- GeH4 on the bare MgO(100) surface, molecular adsorption, coverage 0.71 nm⁻²: r²SCAN+rVV10 shortest nonbonded distance from adsorbate H to surface Mg 2.53 Å, largest change in Ge-H bond length on adsorption 0.007 Å